| formula | symmetry | case | theory | remark | net magnetic moment μ [μB/atom] | experimental value |
|---|---|---|---|---|---|---|
| rhombohedral Co2Cu5(11-20) surface | R-3m | 3.7 Å film | DFT-PBEsol | - | 0.52 | - |
| monoclinic LiMnF4(010) surface | P2_1/c | 9.3 Å film | LDA+U | - | 0.67 | - |
| Ti4VIr3 | I4/mmm | (100) surface, 4.3 Å film | r2SCAN+SOC | doubtful | 0.46 | - |
| L21 CeCu2In(110) surface | - | 9.4 Å film | BEEF-vdW | - | 0.19 | - |
| HoAuPb | F-43m | - | hybrid DFT (HSE06) | - | 1.14 | - |
| CrMnIrSi | - | (110)-oriented film, about 8 Å thick, with Nb for the outermost Cr | DFT-PBEsol | doubtful | 0.49 | - |
| tetragonal CaCo2B2N(100) surface | I4/mmm | 3.4 Å film | r2SCAN+rVV10 | - | 0.42 | - |
| hcp Er | - | - | LDA+U | - | 2.07 | saturation moment per atom 9.1 μB |
| TaMnFe2Co4As4 | Pm | - | DFT-PBEsol | - | 0.69 | - |
| trigonal Ag2CrO2(10-10) surface | P-3m1 | 5.0 Å film | hybrid DFT (HSE06) | - | 0.56 | - |
| MgHg2MnTe4 | P-4m2 | - | BEEF-vdW | - | 0.62 | - |
| orthorhombic ordered Ba0.5Sr1.5NiO4 | Amm2 | - | DFT (r2SCAN) | - | 0.09 | - |
| rhombohedral MnIr2Al4 | R-3m | - | DFT-PBEsol | - | 0.45 | - |
| wurtzite MnTe(11-20) surface | P6_3mc | 6.6 Å film | DFT (r2SCAN) | not the ground state | 2.50 | - |
| rhombohedral W6Fe7(10-11) surface | R-3m | 8.0 Å film | DFT-PBEsol | - | 0.49 | - |
| cubic MgMnAu2(110) surface | Fm-3m | 4.5 Å film | DFT (r2SCAN) | - | 1.13 | - |
| NdRhSi3 | I4mm | (100) surface, 4.2 Å film | DFT-PBEsol | - | 0.70 | - |
| trigonal MnPd2O6 | P-31m | 2D slab, 1 layer | DFT (r2SCAN) | - | 0.33 | - |
| rhombohedral Mn3Co3Si2(11-20) surface | R3m | 7.9 Å film | hybrid DFT (HSE06) | - | 1.88 | - |
| TlCoBiCl6 | P312 | (11-20) surface, 10.0 Å film | hybrid DFT (HSE06) | - | 0.33 | - |
| monoclinic MnZrS3(100) surface | P2_1/m | 13.9 Å film | DFT-PBEsol | - | 0.90 | - |
| trigonal RbMnVBr6(11-20) surface | P312 | 10.0 Å film | DFT-PBEsol | - | 0.78 | - |
| orthorhombic MnNi5Zn6(001) surface | Immm | 16.9 Å film | DFT (r2SCAN) | - | 0.31 | - |
| orthorhombic V2TiMoO8(100) surface | Cmm2 | 9.7 Å film | hybrid DFT (HSE06) | - | 0.22 | - |
| MnPdTe4 | - | (010)-oriented film, about 8 Å thick ({11-20} on the underlying hexagonal axes) | hybrid DFT (HSE06) | - | 0.58 | - |
| orthorhombic MgCoAs(110) surface | Pnma | 10.1 Å film | r2SCAN+rVV10 | doubtful | 0.16 | - |
| Co2Ni3Cu2 | I4mm | (100) surface, 4.9 Å film | DFT-PBEsol | - | 0.82 | - |
| tetragonal AmOCl(100) surface | P4/nmm | 5.9 Å film | HSEsol | - | 2.00 | - |
| Fe3Al | - | (10-10) film, about 9 Å thick ({10-10} on the underlying hexagonal axes), with Ni for the outermost Fe | DFT-PBEsol | - | 1.41 | - |
| Ir3CoSi2 | Pmc21 | (110) surface, 10.4 Å film | hybrid DFT (HSE06) | - | 0.29 | - |
| monoclinic CaCrF5 | C2/c | - | hybrid DFT (HSE06) | - | 0.43 | - |
| Ruddlesden–Popper K2NiF4 | - | - | LDA+U+SOC | not the ground state | 0.28 | - |